Simulation summary

4H-silicon carbide, tellurium-on-carbon substitution, 4H phase, carbon k position, net charge +2 on the defect | r²SCAN | smallest eigenvalue of the on-site force-constant matrix of Te 25.7 eV/Å² | middle eigenvalue of the on-site force-constant matrix of Te 25.7 eV/Å² | largest eigenvalue of the on-site force-constant matrix of Te 26.1 eV/Å²